Relaxed structures from a DFT study of these cases, among others:
- the reaction GaBr* + F* + HBr(g) → GaBr2* + HF(g) at the added Ga atom (originally bonded to 6 F) on GaF3(01-12) with one added GaF3 unit
- the reaction GaBr2* + F* → GaFBr2(g) at the added Ga atom (originally bonded to 6 F) on GaF3(01-12) with one added GaF3 unit
- the reaction Ga* + 3 F* → GaF3(g) at the added Ga atom (originally bonded to 6 F) on GaF3(01-12) with one added GaF3 unit
- the reaction Ga* + 3 F* + 2 HBr(g) → GaFBr2(g) + 2 HF(g) at the added Ga atom (originally bonded to 6 F) on GaF3(01-12) with one added GaF3 unit
- the etch reaction GaF3(s) + 2 HBr(g) → GaFBr2(g) + 2 HF(g) of bulk GaF3 (R-3c)
- gaseous GaFBr2
- the reaction GaBr* + F* + SiBr4(g) → GaBr2* + SiFBr3(g) at the added Ga atom (originally bonded to 6 F) on GaF3(01-12) with one added GaF3 unit
- the reaction Ga* + 3 F* + 2 SiBr4(g) → GaFBr2(g) + 2 SiFBr3(g) at the added Ga atom (originally bonded to 6 F) on GaF3(01-12) with one added GaF3 unit

They can include metastable forms and reference structures, such as a clean host or a free molecule. Learned potentials proposed many of the starting structures, and made any amorphous part.

A slab (Br2F145Ga49), relaxed in r2SCAN+rVV10 with the first 56 atoms held:
196
Lattice="14.2072 0 0 0.9766 14.1736 0 0 0 32.5" pbc="T T F"
F 6.819 0.623 6
F 13.922 0.623 6
F 3.511 4.167 6.001
F 10.614 4.166 6
F 7.306 7.71 6
F 14.411 7.71 6.001
F 3.999 11.253 6.001
F 11.103 11.253 6
F 2.131 0.551 7.268
F 9.235 0.551 7.268
F 4.355 1.89 7.332
F 11.459 1.89 7.331
F 5.927 4.095 7.269
F 13.031 4.095 7.268
F 1.047 5.433 7.332
F 8.151 5.433 7.331
F 2.62 7.638 7.269
F 9.723 7.638 7.268
F 4.843 8.977 7.332
F 11.947 8.977 7.331
F 6.415 11.182 7.269
F 13.519 11.181 7.269
F 1.536 12.52 7.332
F 8.639 12.52 7.331
Ga 0.254 0.226 7.605
Ga 7.357 0.226 7.605
Ga 4.05 3.77 7.606
Ga 11.153 3.77 7.605
Ga 0.742 7.313 7.606
Ga 7.846 7.313 7.605
Ga 4.538 10.857 7.606
Ga 11.642 10.857 7.605
Ga 3.792 0.278 8.02
Ga 10.896 0.278 8.02
Ga 0.484 3.821 8.02
Ga 7.588 3.821 8.02
Ga 4.28 7.365 8.02
Ga 11.384 7.365 8.02
Ga 0.973 10.908 8.02
Ga 8.076 10.908 8.02
F 7.137 2.047 8.249
F 14.241 2.047 8.249
F 2.252 3.317 8.225
F 9.355 3.317 8.225
F 3.829 5.591 8.25
F 10.933 5.591 8.249
F 6.048 6.86 8.226
F 13.151 6.86 8.225
F 7.626 9.134 8.249
F 14.729 9.134 8.25
F 2.74 10.403 8.226
F 9.844 10.403 8.225
F 4.318 12.678 8.249
F 11.421 12.678 8.249
F 6.536 13.947 8.225
F 13.639 13.947 8.225
F 4.575 3.443 9.465
F 11.669 3.447 9.466
F 1.248 6.997 9.484
F 8.36 6.996 9.467
F 5.066 10.532 9.462
F 12.143 10.561 9.495
F 1.746 14.072 9.465
F 8.851 14.085 9.467
F 3.41 0.876 9.71
F 10.523 0.87 9.713
F 7.216 4.426 9.709
F 14.322 4.401 9.715
F 3.936 7.969 9.712
F 11.016 7.977 9.699
F 7.71 11.518 9.709
F 14.792 11.512 9.701
F 2.952 11.509 10.822
F 5.756 0.889 10.853
F 12.869 0.885 10.872
F 1.011 2.215 10.894
F 8.113 2.251 10.876
F 2.466 4.403 10.861
F 9.565 4.44 10.869
F 4.846 5.775 10.873
F 11.918 5.78 10.861
F 6.275 7.994 10.897
F 13.377 7.959 10.939
F 1.516 9.309 10.888
F 8.601 9.34 10.875
F 10.058 11.538 10.912
F 5.293 12.869 10.878
F 12.4 12.872 10.919
Ga 0.459 0.446 11.222
Ga 7.561 0.477 11.22
Ga 4.272 4.007 11.217
Ga 11.37 4.011 11.222
Ga 8.07 7.561 11.226
Ga 4.746 11.09 11.214
Ga 0.989 7.521 11.269
Ga 11.86 11.098 11.285
Ga 1.207 11.086 11.443
Ga 4.018 0.468 11.477
Ga 11.117 0.477 11.488
Ga 0.721 3.988 11.485
Ga 7.821 4.026 11.478
Ga 4.534 7.549 11.484
Ga 11.613 7.558 11.45
Ga 8.305 11.117 11.479
F 2.212 0.033 11.824
F 9.304 0.063 11.833
F 3.736 2.295 11.843
F 10.819 2.309 11.831
F 6.017 3.591 11.832
F 13.113 3.573 11.825
F 0.427 5.798 11.846
F 7.518 5.853 11.842
F 2.758 7.066 11.792
F 9.804 7.123 11.797
F 4.219 9.38 11.844
F 11.297 9.375 11.821
F 6.492 10.685 11.821
F 13.626 10.651 11.83
F 0.913 12.915 11.834
F 7.994 12.947 11.835
F 0.091 1.025 13.025
F 7.163 1.129 12.983
F 3.903 4.641 12.989
F 11.01 4.648 13.001
F 0.767 8.057 13.039
F 7.815 8.198 13.03
F 4.361 11.733 12.986
F 11.561 11.679 13.076
F 4.543 0.121 13.242
F 11.656 0.182 13.24
F 1.263 3.605 13.236
F 8.359 3.686 13.238
F 5.091 7.222 13.243
F 11.937 7.169 13.233
F 8.819 10.79 13.233
F 1.823 10.866 13.185
F 2.424 0.952 14.425
F 9.527 1.098 14.411
F 13.393 4.523 14.426
F 1.685 5.89 14.44
F 8.687 6.009 14.421
F 12.296 9.468 14.361
F 6.715 11.684 14.422
F 13.891 11.793 14.416
F 4.835 2.429 14.478
F 11.938 2.462 14.487
F 6.267 4.566 14.461
F 3.018 8.164 14.454
F 5.335 9.539 14.496
F 9.086 13.12 14.483
Ga 0.621 0.705 14.738
Ga 7.736 0.741 14.677
Ga 4.464 4.233 14.68
Ga 11.591 4.265 14.694
Ga 8.285 7.783 14.749
Ga 4.919 11.319 14.677
Ga 12.083 11.311 14.846
Ga 1.265 7.671 14.855
F 1.972 13.052 14.906
F 13.706 7.076 15.002
F 0.659 9.494 15.005
Ga 1.391 11.242 15.015
Ga 4.238 0.667 15.086
Ga 11.306 0.717 15.089
Ga 0.996 4.211 15.075
Ga 8.083 4.251 15.079
Ga 11.978 7.741 15.073
Ga 4.785 7.758 15.098
F 10.106 8.064 15.079
Ga 8.515 11.349 15.082
F 10.327 10.892 15.35
F 6.095 0.284 15.391
F 13.171 0.296 15.425
F 2.843 3.746 15.401
F 9.936 3.839 15.38
F 4.31 5.91 15.442
F 6.636 7.3 15.385
F 8.037 9.485 15.402
F 3.237 10.85 15.366
F 11.8 13.085 15.371
F 0.529 2.372 15.485
F 7.599 2.413 15.455
F 11.483 5.923 15.54
F 4.762 12.977 15.453
F 12.704 10.873 16.556
F 3.825 1.214 16.686
F 10.941 1.306 16.689
F 0.603 4.787 16.673
F 7.756 4.88 16.67
F 4.501 8.315 16.725
F 8.109 11.886 16.69
F 12.436 8.387 16.76
F 0.982 11.094 16.821
Br 1.364 7.878 17.307
Ga 13.879 9.657 17.416
Br 13.501 10.006 19.601

A slab (Br2F145Ga49), relaxed in r2SCAN+rVV10 with the first 56 atoms held:
196
Lattice="14.2072 0 0 0.9766 14.1736 0 0 0 32.5" pbc="T T F"
F 6.819 0.623 6
F 13.922 0.623 6
F 3.511 4.167 6.001
F 10.614 4.166 6
F 7.306 7.71 6
F 14.411 7.71 6.001
F 3.999 11.253 6.001
F 11.103 11.253 6
F 2.131 0.551 7.268
F 9.235 0.551 7.268
F 4.355 1.89 7.332
F 11.459 1.89 7.331
F 5.927 4.095 7.269
F 13.031 4.095 7.268
F 1.047 5.433 7.332
F 8.151 5.433 7.331
F 2.62 7.638 7.269
F 9.723 7.638 7.268
F 4.843 8.977 7.332
F 11.947 8.977 7.331
F 6.415 11.182 7.269
F 13.519 11.181 7.269
F 1.536 12.52 7.332
F 8.639 12.52 7.331
Ga 0.254 0.226 7.605
Ga 7.357 0.226 7.605
Ga 4.05 3.77 7.606
Ga 11.153 3.77 7.605
Ga 0.742 7.313 7.606
Ga 7.846 7.313 7.605
Ga 4.538 10.857 7.606
Ga 11.642 10.857 7.605
Ga 3.792 0.278 8.02
Ga 10.896 0.278 8.02
Ga 0.484 3.821 8.02
Ga 7.588 3.821 8.02
Ga 4.28 7.365 8.02
Ga 11.384 7.365 8.02
Ga 0.973 10.908 8.02
Ga 8.076 10.908 8.02
F 7.137 2.047 8.249
F 14.241 2.047 8.249
F 2.252 3.317 8.225
F 9.355 3.317 8.225
F 3.829 5.591 8.25
F 10.933 5.591 8.249
F 6.048 6.86 8.226
F 13.151 6.86 8.225
F 7.626 9.134 8.249
F 14.729 9.134 8.25
F 2.74 10.403 8.226
F 9.844 10.403 8.225
F 4.318 12.678 8.249
F 11.421 12.678 8.249
F 6.536 13.947 8.225
F 13.639 13.947 8.225
F 4.571 3.45 9.467
F 11.673 3.439 9.462
F 1.269 6.985 9.462
F 8.367 6.988 9.466
F 5.066 10.534 9.464
F 12.137 10.557 9.499
F 1.754 14.081 9.466
F 8.853 14.081 9.468
F 3.421 0.881 9.71
F 10.524 0.866 9.715
F 7.213 4.422 9.711
F 14.317 4.421 9.71
F 3.912 7.964 9.712
F 10.988 7.975 9.696
F 7.723 11.511 9.714
F 14.817 11.51 9.709
F 11.905 5.775 10.837
F 13.364 7.961 10.838
F 2.959 11.519 10.849
F 5.768 0.892 10.862
F 12.872 0.886 10.856
F 1.013 2.245 10.877
F 8.115 2.245 10.877
F 2.461 4.431 10.863
F 9.562 4.431 10.86
F 4.811 5.787 10.879
F 6.261 7.973 10.868
F 1.521 9.32 10.867
F 8.609 9.328 10.875
F 10.068 11.521 10.929
F 5.303 12.877 10.872
F 12.403 12.862 10.924
Ga 0.467 0.465 11.219
Ga 7.571 0.467 11.222
Ga 4.264 4.012 11.22
Ga 11.365 4.004 11.212
Ga 0.962 7.554 11.212
Ga 8.065 7.554 11.217
Ga 4.758 11.1 11.216
Ga 11.87 11.087 11.299
Ga 11.616 7.548 11.433
Ga 4.026 0.474 11.48
Ga 11.13 0.468 11.485
Ga 0.717 4.016 11.479
Ga 7.82 4.017 11.48
Ga 4.516 7.561 11.483
Ga 1.219 11.098 11.476
Ga 8.315 11.104 11.488
F 2.219 0.056 11.827
F 9.317 0.057 11.834
F 3.732 2.304 11.84
F 10.83 2.303 11.832
F 6.012 3.6 11.833
F 13.113 3.602 11.829
F 0.425 5.845 11.835
F 7.529 5.846 11.84
F 2.708 7.135 11.83
F 9.812 7.133 11.828
F 4.225 9.389 11.84
F 11.323 9.352 11.843
F 13.635 10.636 11.811
F 6.504 10.679 11.82
F 0.919 12.928 11.836
F 8.008 12.935 11.843
F 0.107 1.111 12.986
F 7.199 1.11 12.989
F 3.896 4.649 12.991
F 10.999 4.652 12.984
F 0.58 8.176 12.985
F 7.712 8.189 12.994
F 4.401 11.738 12.984
F 11.579 11.64 13.096
F 4.56 0.14 13.239
F 11.683 0.161 13.231
F 1.252 3.688 13.241
F 8.359 3.681 13.24
F 12.16 7.127 13.174
F 5.059 7.22 13.239
F 1.788 10.751 13.216
F 8.829 10.75 13.241
F 9.574 1.056 14.438
F 2.969 8.119 14.432
F 12.416 9.431 14.385
F 13.914 11.66 14.38
F 2.054 13.082 14.446
F 2.475 1.038 14.466
F 4.851 2.446 14.479
F 11.97 2.449 14.458
F 6.27 4.573 14.468
F 13.373 4.591 14.453
F 1.546 5.993 14.492
F 8.644 5.987 14.468
F 5.356 9.523 14.484
F 6.764 11.654 14.456
F 9.134 13.077 14.481
F 10.082 8.078 14.551
Ga 0.673 0.696 14.678
Ga 7.782 0.7 14.676
Ga 4.465 4.241 14.681
Ga 11.58 4.235 14.668
Ga 1.174 7.792 14.675
Ga 8.244 7.774 14.689
Ga 4.964 11.326 14.677
Ga 12.147 11.275 14.871
Ga 11.903 7.724 14.97
Ga 4.278 0.678 15.1
Ga 11.377 0.679 15.089
Ga 0.968 4.221 15.101
Ga 8.072 4.218 15.095
Ga 4.759 7.769 15.096
Ga 1.46 11.325 15.069
Ga 8.572 11.308 15.095
F 10.385 10.829 15.343
F 3.319 10.866 15.349
F 13.241 0.245 15.377
F 6.136 0.255 15.373
F 0.507 2.377 15.432
F 7.619 2.378 15.439
F 2.82 3.793 15.38
F 9.94 3.816 15.375
F 4.303 5.916 15.434
F 11.431 5.936 15.438
F 6.607 7.316 15.389
F 13.717 7.326 15.362
F 8.102 9.439 15.446
F 0.991 9.466 15.404
F 4.803 13.002 15.434
F 11.867 13.049 15.388
F 12.714 10.796 16.605
F 3.93 1.247 16.707
F 11.035 1.299 16.681
F 0.592 4.793 16.701
F 7.751 4.8 16.704
F 4.38 8.326 16.701
F 11.6 8.293 16.708
F 1.185 11.896 16.69
F 8.193 11.852 16.706
Ga 12.366 9.543 17.969
Br 14.313 8.631 18.597
Br 10.622 10.293 19.143

A slab (Br2F145Ga49), relaxed in r2SCAN+rVV10 with the first 56 atoms held:
196
Lattice="14.2072 0 0 0.9766 14.1736 0 0 0 32.5" pbc="T T F"
F 6.819 0.623 6
F 13.922 0.623 6
F 3.511 4.167 6.001
F 10.614 4.166 6
F 7.306 7.71 6
F 14.411 7.71 6.001
F 3.999 11.253 6.001
F 11.103 11.253 6
F 2.131 0.551 7.268
F 9.235 0.551 7.268
F 4.355 1.89 7.332
F 11.459 1.89 7.331
F 5.927 4.095 7.269
F 13.031 4.095 7.268
F 1.047 5.433 7.332
F 8.151 5.433 7.331
F 2.62 7.638 7.269
F 9.723 7.638 7.268
F 4.843 8.977 7.332
F 11.947 8.977 7.331
F 6.415 11.182 7.269
F 13.519 11.181 7.269
F 1.536 12.52 7.332
F 8.639 12.52 7.331
Ga 0.254 0.226 7.605
Ga 7.357 0.226 7.605
Ga 4.05 3.77 7.606
Ga 11.153 3.77 7.605
Ga 0.742 7.313 7.606
Ga 7.846 7.313 7.605
Ga 4.538 10.857 7.606
Ga 11.642 10.857 7.605
Ga 3.792 0.278 8.02
Ga 10.896 0.278 8.02
Ga 0.484 3.821 8.02
Ga 7.588 3.821 8.02
Ga 4.28 7.365 8.02
Ga 11.384 7.365 8.02
Ga 0.973 10.908 8.02
Ga 8.076 10.908 8.02
F 7.137 2.047 8.249
F 14.241 2.047 8.249
F 2.252 3.317 8.225
F 9.355 3.317 8.225
F 3.829 5.591 8.25
F 10.933 5.591 8.249
F 6.048 6.86 8.226
F 13.151 6.86 8.225
F 7.626 9.134 8.249
F 14.729 9.134 8.25
F 2.74 10.403 8.226
F 9.844 10.403 8.225
F 4.318 12.678 8.249
F 11.421 12.678 8.249
F 6.536 13.947 8.225
F 13.639 13.947 8.225
F 4.569 3.446 9.467
F 11.671 3.44 9.463
F 1.246 7.001 9.486
F 8.361 6.991 9.464
F 5.075 10.531 9.458
F 12.144 10.562 9.498
F 1.753 14.077 9.465
F 8.852 14.081 9.468
F 3.414 0.88 9.71
F 10.526 0.864 9.716
F 7.211 4.42 9.71
F 14.32 4.406 9.714
F 3.92 7.969 9.71
F 11.008 7.969 9.703
F 7.721 11.513 9.713
F 14.787 11.534 9.691
F 2.964 11.524 10.8
F 5.764 0.889 10.86
F 12.874 0.884 10.87
F 1.015 2.231 10.893
F 8.112 2.243 10.879
F 2.46 4.416 10.867
F 9.559 4.428 10.862
F 4.828 5.782 10.88
F 11.904 5.775 10.851
F 6.259 7.982 10.872
F 13.369 7.966 10.911
F 1.516 9.318 10.872
F 8.601 9.334 10.875
F 10.067 11.535 10.924
F 5.302 12.876 10.871
F 12.408 12.867 10.922
Ga 0.467 0.46 11.218
Ga 7.569 0.467 11.222
Ga 4.266 4.012 11.219
Ga 11.366 4.006 11.216
Ga 8.059 7.556 11.218
Ga 4.757 11.098 11.205
Ga 0.97 7.54 11.269
Ga 11.869 11.091 11.294
Ga 1.216 11.101 11.414
Ga 4.024 0.474 11.476
Ga 11.125 0.469 11.49
Ga 0.715 4.005 11.488
Ga 7.817 4.018 11.48
Ga 4.52 7.559 11.482
Ga 11.609 7.552 11.458
Ga 8.316 11.107 11.488
F 2.216 0.044 11.829
F 9.313 0.056 11.838
F 3.733 2.299 11.844
F 10.827 2.299 11.832
F 6.01 3.591 11.831
F 13.112 3.582 11.829
F 0.419 5.817 11.849
F 7.516 5.846 11.837
F 2.736 7.098 11.808
F 9.793 7.133 11.816
F 4.221 9.394 11.837
F 11.302 9.372 11.824
F 6.5 10.686 11.823
F 13.644 10.656 11.824
F 0.927 12.926 11.834
F 8.004 12.936 11.843
F 0.095 1.065 13.012
F 7.184 1.106 12.991
F 3.893 4.643 12.993
F 10.996 4.628 12.989
F 0.719 8.098 13.045
F 7.711 8.191 12.999
F 4.389 11.745 12.978
F 1.869 10.855 13.137
F 11.591 11.671 13.088
F 4.55 0.131 13.24
F 11.672 0.164 13.244
F 1.246 3.645 13.249
F 8.344 3.673 13.238
F 12.036 7.146 13.206
F 8.841 10.76 13.241
F 5.043 7.233 13.25
F 12.385 9.46 14.325
F 2.45 1.022 14.426
F 9.553 1.049 14.446
F 6.763 11.67 14.435
F 13.941 11.806 14.401
F 4.842 2.439 14.494
F 11.945 2.44 14.497
F 13.373 4.537 14.474
F 6.256 4.569 14.462
F 1.64 5.946 14.469
F 8.631 5.984 14.455
F 2.974 8.173 14.508
F 5.338 9.536 14.494
F 9.119 13.084 14.494
Ga 7.756 0.703 14.682
Ga 0.65 0.76 14.717
Ga 4.457 4.243 14.685
Ga 11.562 4.238 14.685
Ga 8.239 7.776 14.698
F 10.054 8.101 14.652
Ga 4.971 11.329 14.661
Ga 12.148 11.252 14.847
F 2.042 13.103 14.774
Ga 1.199 7.727 14.852
Ga 1.469 11.314 14.933
Ga 4.258 0.677 15.088
Ga 11.342 0.674 15.097
Ga 8.064 4.222 15.092
Ga 0.981 4.251 15.095
F 13.672 7.151 15.114
Ga 11.889 7.744 15.056
Ga 4.757 7.768 15.112
F 0.765 9.576 15.061
Ga 8.572 11.306 15.098
F 3.281 10.879 15.339
F 6.108 0.256 15.385
F 13.226 0.285 15.418
F 7.594 2.377 15.443
F 2.83 3.768 15.395
F 9.911 3.781 15.37
F 6.603 7.309 15.386
F 8.053 9.459 15.426
F 10.391 10.856 15.369
F 4.787 12.986 15.436
F 11.881 13.023 15.402
F 0.525 2.408 15.498
F 4.295 5.919 15.451
F 11.384 5.9 15.457
F 12.846 10.757 16.555
F 3.843 1.202 16.695
F 10.998 1.244 16.708
F 0.647 4.842 16.703
F 7.715 4.805 16.696
F 4.463 8.337 16.735
F 11.908 8.292 16.731
F 8.161 11.854 16.7
F 1.141 11.347 16.791
Br 1.217 7.985 17.414
Ga 14.207 10.022 17.585
Br 13.749 10.516 19.713

A slab (Br2F145Ga49), relaxed in r2SCAN+rVV10 with the first 56 atoms held:
196
Lattice="14.2072 0 0 0.9766 14.1736 0 0 0 32.5" pbc="T T F"
F 6.819 0.623 6
F 13.922 0.623 6
F 3.511 4.167 6.001
F 10.614 4.166 6
F 7.306 7.71 6
F 14.411 7.71 6.001
F 3.999 11.253 6.001
F 11.103 11.253 6
F 2.131 0.551 7.268
F 9.235 0.551 7.268
F 4.355 1.89 7.332
F 11.459 1.89 7.331
F 5.927 4.095 7.269
F 13.031 4.095 7.268
F 1.047 5.433 7.332
F 8.151 5.433 7.331
F 2.62 7.638 7.269
F 9.723 7.638 7.268
F 4.843 8.977 7.332
F 11.947 8.977 7.331
F 6.415 11.182 7.269
F 13.519 11.181 7.269
F 1.536 12.52 7.332
F 8.639 12.52 7.331
Ga 0.254 0.226 7.605
Ga 7.357 0.226 7.605
Ga 4.05 3.77 7.606
Ga 11.153 3.77 7.605
Ga 0.742 7.313 7.606
Ga 7.846 7.313 7.605
Ga 4.538 10.857 7.606
Ga 11.642 10.857 7.605
Ga 3.792 0.278 8.02
Ga 10.896 0.278 8.02
Ga 0.484 3.821 8.02
Ga 7.588 3.821 8.02
Ga 4.28 7.365 8.02
Ga 11.384 7.365 8.02
Ga 0.973 10.908 8.02
Ga 8.076 10.908 8.02
F 7.137 2.047 8.249
F 14.241 2.047 8.249
F 2.252 3.317 8.225
F 9.355 3.317 8.225
F 3.829 5.591 8.25
F 10.933 5.591 8.249
F 6.048 6.86 8.226
F 13.151 6.86 8.225
F 7.626 9.134 8.249
F 14.729 9.134 8.25
F 2.74 10.403 8.226
F 9.844 10.403 8.225
F 4.318 12.678 8.249
F 11.421 12.678 8.249
F 6.536 13.947 8.225
F 13.639 13.947 8.225
F 11.67 3.437 9.463
F 4.571 3.451 9.469
F 1.245 7.001 9.486
F 8.351 6.992 9.466
F 5.075 10.528 9.455
F 12.142 10.56 9.501
F 1.752 14.079 9.463
F 8.853 14.081 9.468
F 3.415 0.884 9.708
F 10.527 0.858 9.719
F 7.213 4.421 9.71
F 14.326 4.407 9.716
F 3.933 7.964 9.715
F 10.997 7.986 9.689
F 7.724 11.515 9.712
F 14.793 11.519 9.699
F 11.903 5.769 10.84
F 2.96 11.521 10.809
F 5.766 0.891 10.858
F 12.871 0.884 10.871
F 1.018 2.231 10.894
F 8.115 2.243 10.876
F 2.466 4.418 10.87
F 9.562 4.426 10.867
F 4.839 5.783 10.893
F 6.262 7.991 10.908
F 13.366 7.957 10.926
F 1.517 9.318 10.877
F 8.598 9.331 10.876
F 10.07 11.532 10.929
F 5.304 12.878 10.857
F 12.405 12.859 10.933
Ga 0.466 0.46 11.218
Ga 7.569 0.468 11.222
Ga 4.269 4.012 11.225
Ga 11.368 3.998 11.217
Ga 8.057 7.554 11.224
Ga 4.755 11.099 11.199
Ga 0.979 7.538 11.269
Ga 11.87 11.085 11.302
Ga 11.598 7.548 11.424
Ga 1.216 11.099 11.439
Ga 4.025 0.472 11.474
Ga 11.126 0.462 11.496
Ga 0.722 4.004 11.492
Ga 7.818 4.017 11.478
Ga 4.519 7.559 11.497
Ga 8.315 11.108 11.485
F 2.217 0.043 11.825
F 9.312 0.056 11.84
F 3.735 2.299 11.844
F 10.828 2.293 11.836
F 6.014 3.588 11.834
F 13.115 3.579 11.823
F 7.511 5.844 11.841
F 2.743 7.083 11.806
F 9.789 7.116 11.786
F 4.217 9.395 11.84
F 11.299 9.36 11.824
F 13.639 10.646 11.832
F 6.501 10.682 11.815
F 0.916 12.93 11.827
F 8.003 12.937 11.841
F 0.42 5.815 11.852
F 0.094 1.071 13.008
F 7.189 1.114 12.991
F 3.902 4.641 13.003
F 11.002 4.613 12.997
F 0.758 8.095 13.036
F 7.785 8.185 13.028
F 4.402 11.755 12.959
F 11.594 11.636 13.109
F 4.561 0.134 13.235
F 8.352 3.673 13.237
F 11.913 7.112 13.19
F 8.85 10.761 13.233
F 1.833 10.884 13.173
F 11.661 0.14 13.251
F 1.266 3.657 13.251
F 5.022 7.244 13.276
F 2.458 1.018 14.414
F 13.377 4.494 14.436
F 8.659 5.99 14.426
F 12.31 9.399 14.352
F 6.771 11.681 14.398
F 9.556 1.048 14.461
F 4.841 2.441 14.505
F 11.947 2.407 14.488
F 6.263 4.567 14.47
F 1.671 5.95 14.529
F 5.373 9.522 14.496
F 13.911 11.798 14.452
F 9.12 13.091 14.479
F 2.953 8.181 14.605
Ga 4.986 11.32 14.637
Ga 0.657 0.743 14.708
Ga 7.758 0.711 14.682
Ga 4.459 4.245 14.698
Ga 11.579 4.201 14.684
Ga 8.248 7.765 14.745
F 2.045 13.095 14.736
F 13.666 7.045 14.931
Ga 1.18 7.727 14.873
Ga 12.133 11.237 14.878
Ga 11.922 7.664 15.013
F 10.076 8.046 15.016
F 0.68 9.567 14.999
Ga 1.451 11.3 15.017
Ga 11.346 0.649 15.108
Ga 4.257 0.67 15.085
Ga 0.986 4.244 15.104
Ga 8.074 4.227 15.082
Ga 4.758 7.774 15.146
Ga 8.56 11.322 15.082
F 3.313 10.843 15.267
F 6.112 0.263 15.385
F 13.23 0.268 15.416
F 7.601 2.388 15.447
F 2.832 3.77 15.417
F 9.924 3.782 15.369
F 6.612 7.292 15.407
F 8.041 9.471 15.406
F 10.365 10.846 15.37
F 4.8 12.976 15.425
F 11.858 13.011 15.43
F 0.537 2.391 15.49
F 4.315 5.917 15.471
F 11.432 5.868 15.503
F 12.755 10.654 16.567
F 3.836 1.188 16.693
F 11.012 1.247 16.712
F 0.56 4.814 16.695
F 7.764 4.846 16.68
F 12.347 8.193 16.741
F 8.148 11.874 16.683
F 0.899 8.016 16.772
F 4.494 8.351 16.767
Ga 13.829 9.299 17.419
Br 1.284 11.283 17.409
Br 13.502 9.059 19.623
